Computed values

We ran r²SCAN on monoclinic K3La3S3TeSe2 (space group #8) and found that its crystallographic density Dx is 3.979 g/cm³, its mean nearest-neighbor separation is 3.031 Å, its lattice parameter along the a axis is 7.632 Å, its lattice constant b is 13.22 Å, its c-axis length is 7.993 Å and its conventional unit cell angle β is 108.6 °.

We ran HSE on AgGa4AlS8 (space group P-42m) and found that its crystallographic density Dx is 3.594 g/cm³, its mean nearest-neighbor separation is 2.278 Å, its lattice parameter along the a axis is 5.215 Å, its c-axis length is 11.39 Å and its average distance from the S site to its 3 nearest neighbors is 2.339 Å.